First-principles data

At the r²SCAN level, orthorhombic Sr2Cu2IrO5 [Pnnm] shows a formation energy from the elements of -1.65 eV/atom.